According to r2SCAN+rVV10, the band of the torsion of SH bonded to Mo (mixed with the Mo-S stretch of SH bonded to Mo; one mode per cell) at the reacting site after the step O-MoOCl3* + H2S → O-MoOCl2(SH)* + HCl (earlier: MoOCl4 binds at O-H and loses Cl as HCl) on α-cristobalite SiO2(101) surface with 4.9 single silanol groups per nm² (1.6 nm² cell) (remark: the product may have lower forms; less sure, as it couples to atoms that were held) has a share of the named motion in the band of 60 %.